Simulation summary

Within r2SCAN, MgZr3 (space group I4/mmm) (+0.75% biaxial strain in the (001) plane) (remark: without LO-TO splitting) is found to have a highest Γ-point phonon frequency of 263 1/cm.
fluorite-type PtSn2 (+1.2% biaxial strain in the (110) plane) was studied in r2SCAN, where its mass per unit volume equals 10.43 g/cm³, its average nearest-neighbor distance ⟨d_NN⟩ equals 2.802 angstrom, its shortest bond length from Pt to its first coordination sphere equals 2.802 angstrom, its d_max from Pt to its first coordination shell equals 2.833 angstrom and its out-of-plane strain ε_⊥ for the (110) orientation equals -1.380 %.
Within r2SCAN+D4, ordered In0.75Al0.25As (space group R3m) (+1.6% uniaxial strain along [11-20]) is found to have a calculated bandgap of 0.49 eV.
Within PET-OMat-S (machine-learned potential), ScAsSe (space group I4/mmm) is found to have a ΔH_f of -1.21 eV per atom.
Within r2SCAN, MgBi4O8 (space group P-1) (+1% biaxial strain in the (001) plane) is found to have a calculated bandgap of 1.04 eV.
Within WC, Ca3Se2Te (space group P-3m1) is found to have a direction-averaged hole mass m_h (harmonic mean) of 0.398 m0.
LaAlSi (space group P-6m2) (on the lattice of LaAlGe) was studied in HSE06 (remark: doubtful), where its Fermi velocity averaged over the Fermi surface equals 4.333 10⁵ m/s.
Within DD-PBE0, CsNaIn2Br4 (space group P2/m) is found to have a calculated E_g^dir of 3.624 eV.